Calculated properties

Crystal, Case, Functional, Remark, Result
isolated Ir adatom at the A step of stepped Os(0001) (square microfacet), -, transition-state theory on r²SCAN+rVV10, "this method missed its lab check on barriers; the prefactor is assumed, and may be tenfold off", rate per path of descending the step by exchange (25 °C) 0.00013 s⁻¹; rate per path of descending the step by exchange (100 °C) 0.25 s⁻¹; rate per path of descending the step by exchange (250 °C) 1400 s⁻¹; rate per path of descending the step by exchange (400 °C) 170000 s⁻¹
one F atom on free-standing graphene with a divacancy rebuilt as three pentagons and three heptagons, -, RPBE-D3(0) on r²SCAN+rVV10 geometries, "r2SCAN+rVV10 missed the one such barrier measured; bonds of the sheet break open; the atom probably desorbs more easily than it passes; partly strain, at r2SCAN+rVV10's lattice constant", barrier to pass through the sheet from where it lands 4.90 eV
porous low-k organosilicate glass (SiCOH) with two methyl groups per three Si atoms (simulated as Si27C18O45H54), "one NO molecule, at one cell's lowest site, centred 3.07 Å from the nearest atom of the undisturbed glass, closest contact O to H 2.78 Å", r²SCAN on r²SCAN+rVV10 geometries, not checked against measurements; the glass is a bond-switching model; the search can miss sites where the gas takes an electron or reacts, "solution energy (from the free gas, negative if bound) -0.10 eV"
"AlN(10-10), with one NH2 on each top Al and one H on each top N", "N atom (in C3H10AlN2O; bonded to H, N and Al; accepting an H bond from N) of the adsorbed product of the step N-AlMe(OiPr)* + N2H4 → N-Al(OiPr)(NHNH2)* + CH4 (earlier: AlMe2(OiPr) monomer binds at N-H and loses Me as CH4), coverage 1.08 per nm²", r²SCAN ΔSCF on r²SCAN+rVV10 geometries, "its lab check passed, but had no case like this; the product may have lower forms", "core-level N 1s binding energy (from the vacuum level of the adsorbate-free surface, calibrated to one measured line) 402.75 eV; core-level N 1s binding-energy shift (relative to the substrate's own line) 1.89 eV; initial-state part of the N 1s shift (relative to the substrate's own line) 0.85 eV; final-state (screening) part of the N 1s shift (relative to the substrate's own line) 1.04 eV"
"substitutional Si_(1−x)Ti_x (Fd-3m, x = 3.12%, [Ti] = 1.5×10²¹ cm⁻³)", "periodic array of neutral dopants, at the undoped r2SCAN lattice, no spin-orbit coupling", r2SCAN meta-GGA, not checked against measurements, mean energy of the Ti d level in the valence band (above the valence band edge) -0.49 eV; bottom of the Ti d level in the valence band (above the valence band edge) -1.28 eV; top of the Ti d level in the valence band (above the valence band edge) -0.080 eV; filling of the Ti d level in the valence band 100 %; share on Ti of the Ti d level in the valence band 34 %
CH2CCH2* → CH2CCH* + H* on Pt(111), -, harmonic transition-state theory on rev-vdW-DF2, this method missed its lab check on barriers, "log10 of the forward rate constant in s⁻¹ (200 °C) 6.2; log10 of the forward rate constant in s⁻¹ (300 °C) 7.4; log10 of the forward rate constant in s⁻¹ (400 °C) 8.2; log10 of the backward rate constant in s⁻¹ (300 °C, per site at unit coverages) 6.2; log10 of the reaction probability per collision from the gas (300 °C) 0.0"
a P vacancy with added H near the interface of pseudomorphic In0.5Ga0.5As on InP(001), 2.3 Å into the InP from interface 1, r2SCAN meta-GGA, one site in one model; the same calculation in HSE06 missed its lab check, transition level above valence band of In0.5Ga0.5As (+2/0) 0.02 eV
homogeneous gas-phase protolytic reaction between SiHI(CH3)2 and HI producing SiHI2CH3 and CH4, -, CCSD(T)//ωB97X-D3(BJ), -, reaction enthalpy at 298 K -77.0 kJ/mol
amorphous SiCN:H dielectric whose H atomic fraction is 21% (represented by Si46N32C26H28), "reaction Si-N + HCl → Si-Cl + H-N of one molecule with one Si-N bond, at one 1.73 Å bond picked as typical, with the attacked Si bonded to 2 N and 2 C, and the leaving N to 3 Si at angles of 121° and 122° to the bond, at the transition state", r²SCAN+rVV10, the glass is a bond-switching model; the attacked bond doesn't fully break, Bader charge of the attacked Si 2.90 e; Bader charge of the leaving N -2.15 e; Bader charge of the molecule's Cl -0.58 e; Bader charge of the transferred H 0.40 e
a free-standing (100) film of 8 cation layers cut from tetragonal (P42/nmc) Hf0.5Zr0.5O2, "indexed on a 3.6 × 3.6 × 5.2 Å cell, Hf and Zr in alternate planes, with 1 × (3 O replaced by 2 N) on each face per 37 Å² cell", one-shot HSE06 on r²SCAN+rVV10 orbitals and geometries, not checked against measurements, energy of the crystal that it was cut from relative to the bulk monoclinic (P21/c) phase 125.5 meV per cation
"HfSSe/HfS2 van der Waals bilayer sliding from AbC AbC to AbC BcA stacking, upper HfSSe layer with Se facing HfS2, S facing vacuum and Hf in between", "sites lettered from the bottom, anions in capitals, strained to a common lattice", DFT-LDA, not checked against measurements, lattice constant 3.591 Å; change in the electrostatic potential step (vacuum above minus below) 45.9 mV; switchable 2D polarization (half the magnitude of the change in the vertical dipole per area) 0.203 pC/m; sliding barrier (out of AbC AbC stacking) 39.93 meV per unit cell; sliding barrier per area (out of AbC AbC stacking) 3.576 meV/Å²; sliding barrier (out of AbC BcA stacking) 1.28 meV per unit cell
reaction Ru(C6H6)(chd)* → Ru(cyclo[CCHCHCHCHCH])(chd)* + H* on Al-terminated RuAl(100) precovered with 14.9 Al per nm², "1.61 nm² cell, chd: 1,3-cyclohexadiene", RPBE//rev-vdW-DF2, "the layer is metastable; the reactant is unbound in this method, so this means little", activation barrier from the adsorbed reactant 1.23 eV